Computed values

## zirconium titanium vanadium carbide ZrTi2V3C6 (space group P-1, no. 2), neutral vacancy on the Ti sublattice (v_Ti), 24-atom cell
DFT (PBEsol) results
N(E) within ~0.4 eV of EF: 0.367 states/eV per atom

## C54 titanium disilicide (space group Fddd, no. 70), substitutional Er on the Ti site (ErTi), 1 in 12
HSE06 hybrid DFT results
N(E) within ~0.4 eV of EF: 0.304 states/eV per atom
near-EF spin polarization: -0.23 %
total spin moment per cell: 3.05 μ_B
largest local magnetic moment (spin contribution): 3.034 μ_B

## Nb-Ir-Rh compound NbIr2Rh (space group P4/mmm, no. 123), neutral Rh on the Ir site (RhIr), 32-atom cell
mBEEF results
N(E) within ~0.4 eV of EF: 0.435 states/eV per atom

## Ba4CaNb3O12 (space group Im-3m)
DFT (PBEsol) results
N(E) within ~0.4 eV of EF: 0.254 states/eV per atom

## Nb2Cr3Si (space group P63/mmc), Ge substituting for Si, 1 in 6
DFT (PBEsol) results
N(E) within ~0.4 eV of EF: 0.611 states/eV per atom

## Au7AgGa2Sb2 (space group I4/mmm), neutral Au vacancy (6-fold site), 24-atom cell
DFT (PBEsol) results
N(E) within ~0.4 eV of EF: 0.407 states/eV per atom

## scandium palladium silicide Sc5Pd4Si6 (space group C2/m, no. 12), neutral vacancy on the Si sublattice (VSi) (next to 2 Pd, 6 Sc and 1 Si), 30-atom cell
HISS results
N(E) within ~0.4 eV of EF: 0.323 states/eV per atom

## Mg3Y3PtSi2 (space group P-62m), neutral Y-on-Mg antisite, 27-atom cell
DFT (PBEsol) results
N(E) within ~0.4 eV of EF: 0.410 states/eV per atom

## copper tin antimonide CuSnSb (space group P3m1, no. 156)
r2SCAN+rVV10 results
N(E) within ~0.4 eV of EF: 0.398 states/eV per atom
elastic modulus C11: 57.91 GPa
elastic modulus C33: 68.23 GPa

## hafnium zirconium niobium sulfide Hf2Zr2NbS10 (space group P3m1, no. 156), neutral vacancy on the S sublattice (VS) (site 8 of 10), 45-atom cell
HISS results
N(E) within ~0.4 eV of EF: 0.286 states/eV per atom

## hexagonal pentatitanium trisilicide, substitutional Nb on the Ti site (NbTi) (15-fold site), 10% Nb
rSCAN results
N(E) within ~0.4 eV of EF: 0.708 states/eV per atom

## Mg-Sc-Ta compound MgScTa (space group Fmm2, no. 42)
DFT (PBEsol) results
remark: doubtful: the average over energy may be far from the value at the Fermi level itself, and can even change the other way
N(E) within ~0.4 eV of EF: 0.692 states/eV per atom